At the r²SCAN level, HgInLiS6Zn3 [C2, #5] shows a volume of 21 Å3/atom.
According to r²SCAN, La2NSe [P4/nmm] has a net spin moment of 0.0 Bohr magnetons per atom.
At the HSE06 level, ZrIrAl [P63/mcm] shows a net spin moment of 0.0 Bohr magnetons per atom.
According to GGA-PBEsol, a (201) slab of C4Th3U [Cmmm, #65] has a surface energy γ of 1.1 J/m2.
At the HSE06 level, O5SnTi2 [Pbam, #55] shows a computed lowest direct bandgap of 2.22 eV.
At the r²SCAN level, O9V4 [C2/m, #12] (remark: the magnetic order is undecided) shows a site magnetic moment (max.) of 0.59 μB, a magnetization of 0.16 T, an abs((N_↑ − N_↓)/(N_↑ + N_↓)) at E_F of 100 % and an energy by which FM order is favored over the best competing order of 1 meV per magnetic atom.
According to r2SCANh, Cu16GeMg8S8Se23Si8 [Cm, #8] (remark: the magnetic order is undecided) has a net spin moment of 0.0 Bohr magnetons per atom.
According to r²SCAN, Al3LiMgO12Si2Ti [P21, #4] has a ρ_calc of 3.18 g/cm3, an energy relative to the most stable decomposition products of 42 meV per atom and a cohesive energy E_c of 6.22 eV atom⁻¹.
At the GGA-PBEsol level, Hf4ScTe4 [I4/m, #87] shows a G of 42 GPa and a Young's modulus of elasticity of 108 GPa.
At the r²SCAN level, CoNi3Pt2 [C2/m, #12] shows a ρ_calc of 13.81 g/cm3 and a Fermi-level density of states of 0.697 per eV per atom.
At the r²SCAN level, P4PdSe8Zr8 [R-3m, #166] shows a heat of formation of -1.5 eV atom⁻¹.
At the r2SCAN+rVV10 level, Ruddlesden-Popper Ba2SnO4 [I4/mmm] shows a net spin moment of 0.0 Bohr magnetons per atom.
At the r²SCAN level, a (111) slab of ordered Cs5.5K0.5MgGe8 [P21, #4] shows a surface energy γ of 0.2 J/m2.
At the r²SCAN level, interstitial N in Ca5Al2 [Ibam] shows a binding energy of an extra nitrogen atom to the host lattice of 2.46 eV, a V(host + one N atom) − V(host) of -7.3 Å3 and a change in total magnetic moment of the cell on adding one N atom of 0.67 μB.
At the GGA-PBEsol level, a (041) slab of Mo2N3 [Cmcm, #63] shows a WF of 5.5 eV.
According to r2SCAN+D4, Pt3Te [I4/mmm, #139] has a G of 41 GPa and a Young's modulus of elasticity of 103 GPa.
At the r²SCAN level, the (001) surface of ScWC2 [Pnma] shows a WF of 5.1 eV.
According to r²SCAN, Cd10Ga3O16 [R-3m, #166] has a G of 42 GPa and a Young's modulus of elasticity of 114 GPa.
According to r2SCANh, P32PbSi8Sn7Zn16 [I-4, #82] has a heat of formation of -0.3 eV atom⁻¹.
According to r2SCAN+U+rVV10, a neutral vacant oxygen site in CoHfO6Sm2 [P21/c, #14] (remark: 4f moments left out) has a vacancy-induced change in total magnetic moment of 0.00 μB.
According to r²SCAN, B20CaMo4Sn3Zr8 [R-3m, #166] has a volume of 12 Å3/atom.
According to r²SCAN, BiAsO3 [P21212] has a ρ_calc of 6.52 g/cm3, an energy relative to the most stable decomposition products of 89 meV per atom and a cohesive energy E_c of 3.99 eV atom⁻¹.
At the RPBE level, a (10-1) slab of τ1-Al3Fe3Si2 shows an adsorption energy of atomic hydrogen at the GGA-RPBE level of -0.54 eV, a RPBE adsorption energy of NH2 of -0.69 eV and a DFT-RPBE adsorption energy of atomic hydrogen minus that of NH2 of 0.15 eV.
At the r²SCAN level, BeCo2Zn [P4/mmm, #123] (no spin) shows a volume of 10 Å3/atom.